DFT results

With r2SCAN, we obtain for AlScN2 (R-3m, No. 166) a formation energy per atom of -1.72 eV atom⁻¹. Calculations on ZrReSi (P-62m) with r2SCAN yield an atomic volume of 16.0 Å³ per atom. With PBE, we obtain for the Al4Ca(103) surface (I4/mmm, No. 139) an electron work function of 4.10 eV. Calculations on Sb in Ag at 240 °C and −0.8 GPa with PBEsol (remark: positive pressure is hydrostatic tension) yield an E_bind(sol–vac) of 0.227 eV, a solute–vacancy exchange migration energy E_m of 0.518 eV and a solute-induced relaxation volume of 6.74 Å³. With PET-MAD, by classical dynamics at 300 K, we obtain for Ir5Mg2B2As (P4/mbm, No. 127) (temperature: 1600) a linear thermal expansion coefficient at 300 K from molecular dynamics with a universal interatomic potential of 12.5 ppm/°C. Calculations on MoN2 (P63/mmc, No. 194) with r2SCAN yield a calculated smallest direct band-gap energy E_g,dir of 1.31 eV. Calculations on antiperovskite InSc3N (Pm-3m, No. 221) with r2SCAN yield a mass per unit volume of 4.95 g/cm^3, an energy above the convex hull of competing phases of -113 meV atom⁻¹, a cohesive energy of 5.13 eV atom⁻¹ and a D(E_F) of 0.47 per eV per atom. Calculations on the H/Si2Ge1/H stack at +0.5% strain and 4E12 electrons/cm² with r2SCAN yield a Stark contribution to the band-gap shift of -98 meV, a gate voltage V_g of 1.20 V and a gate-stack CET of 1.84 nm. Calculations on the (110) surface of RhB (Cmcm) with r2SCAN yield an electron work function of 4.93 eV. Calculations on Nb-doped WS2 (10^20.7 cm⁻³) grown at 700 °C with an anion share of 1 with r2SCAN yield a log10 of the hole concentration in cm⁻³ of 20.70 and a supersaturation (μ − μ_sat) of 0.203 eV. Calculations on the Pt2Th(100) surface (Fd-3m, No. 227) with RPBE yield a RPBE energy of CH4 fragments coadsorbed on neighboring sites of -0.13 eV. With r2SCAN+rVV10, we obtain for SnPbO2 (P4mm, No. 99) a calculated energy band gap of 0.76 eV. With r2SCAN+D4, we obtain for B2SeS (R-3m, No. 166) a mass per unit volume of 3.66 g/cm^3 and an energy above the convex hull of competing phases of 33 meV atom⁻¹. Calculations on TlSi2P2 (C2/m) with r2SCAN+rVV10 yield a net spin moment of 0.00 μB/atom. With r2SCAN+rVV10, we obtain for TaSeS (R3m) an atomic volume of 20.9 Å³ per atom. With r2SCAN+rVV10, we obtain for YLaTe3 (Pnma, No. 62) a mass per unit volume of 6.33 g/cm^3, an energy above the convex hull of competing phases of -2 meV atom⁻¹ and a cohesive energy of 5.00 eV atom⁻¹.